- α-cristobalite SiO2(101) with 4.9 single silanols per nm², band of the wag of OH2 bonded to La (mixed with the rock of OH2 bonded to La; one mode per cell) at the reacting site before the step La-O-H* + HfCl4 → La-O-HfCl3* + HCl (earlier: LaCp3 binds at O-H and loses Cp as CpH, then H2O replaces the grafted group's Cp with OH, releasing CpH (twice)), 1.6 nm² cell: PBEsol (remark: such values missed their lab check in r2SCAN+rVV10; other bonds also changed, which the equation doesn't show; less sure, as it couples to atoms that were held) harmonic wavenumber 636 cm-1
- β-silicon nitride (space group P6$_{3}$/m, #176), phosphorus-oxygen pair (P$_\text{Si}$–O$_\text{i}$), charge 0, Cs symmetry, local vibrational mode: the highest of 3, mainly a stretch of P-O: PBEsol at r2SCAN's lattice harmonic wavenumber 1152 cm-1
- hydroxylated m-HfO$_{2}$($\bar{1}$11) (2.3 terminal OH and 2.3 μ-OH per nm²), band of the bend of OH bonded to two Hf (the lower in wavenumber of 2 such; 2 modes per cell) at the reacting site before the step O-H* + SiCl4 → O-SiCl3* + HCl, 1.3 nm² cell: r2SCAN+rVV10 (remark: such values missed their lab check in r2SCAN+rVV10) harmonic vibrational frequency (intensity-weighted average) 936 cm-1, harmonic wavenumber after deuteration (H → D) 679 cm-1
- amorphous InGaZnO$_{4}$ surface carrying 6.9 × 10¹⁴ OH/cm², band of the antisymmetric deformation of CH3 bonded to N (4 modes per cell) at the reacting site before the step O-H* + O-SiMe2(NMe2)* → (O)2SiMe2* + HNMe2 (earlier: SiMe2(NMe2)2 binds at O-H and loses NMe2 as HNMe2), 1.2 nm² cell: PBEsol (remark: such values missed their lab check in r2SCAN+rVV10; one small patch, and a learned potential made the glass) harmonic vibrational frequency (intensity-weighted average) 1417 cm-1
- otherwise hydrogen-covered silicon (110) face, band of the Ge-H stretch of GeH2 bonded to Ge and Si (2 modes per cell) at the reacting site after the step Ge2H6(g) → Ge2H5* + H* (at two bonded surface atoms (bare Si and bare Si)), 1.3 nm² cell: rev-vdW-DF2 (remark: the product may have lower forms) harmonic vibrational frequency (intensity-weighted average) 2037 cm-1